First-principles data

Calculations on Ga2Al2S2TeSe3 [P1] with HSE06 (remark: doubtful: it includes the strain energy of another functional's geometry) yield a ΔE_mix vs. Cc GaAlSSe2 and Cc GaAlSTe2 of 4.056 meV per atom.
Calculations on LuSc3H4O4Se4 [Cm] with PBEsol yield a formation enthalpy of -1.90 eV per atom.
Calculations on UMnO4 [Imma] with AM05+U yield a theoretical gap between the highest occupied and lowest unoccupied levels of 0.785 eV.
Calculations on BeSnPAs [I2_12_12_1] with HSE06 yield a theoretical largest gap near EF of 1.409 eV and a theoretical gap between the highest occupied and lowest unoccupied levels of 1.409 eV.
With HSE06, we obtain for neutral V_Ba (site 2 of 2) in Ba3YNb2O9 [P-3m1] (30 atoms per supercell, pure elements as reference) (remark: doubtful: it includes the strain energy of another functional's geometry) a formation energy E_f of 2.05 eV.
With HSE06, we obtain for Hg4SrZn3O8 [R-3m] a ρ_calc of 8.340 g/cm³, a mean nearest-neighbour distance of 2.028 Å, a lattice parameter a of 6.781 Å, a unit cell dimension c of 18.21 Å, a Zn–neighbour distance averaged over the 6 closest atoms of 2.180 Å and a Sr–neighbour distance averaged over the 6 closest atoms of 2.421 Å.
With r²SCAN, we obtain for N substituting for O in TiVO3 [R-3] (1 in 24) a lattice parameter a of 5.047 Å, a unit cell dimension c of 13.95 Å, a ⟨dNN⟩ (dopant site, 4-fold coordination) of 1.981 Å and an atomic volume change ΔΩ/Ω0 of -0.195 %.
With PBEsol, we obtain for Sb substituting for S (site 3 of 7) in a sheet of W5S7Se3 (1 in 14) a total spin magnetic moment of the cell of 1 μ_B and a maximum local spin moment of 0.164 μ_B.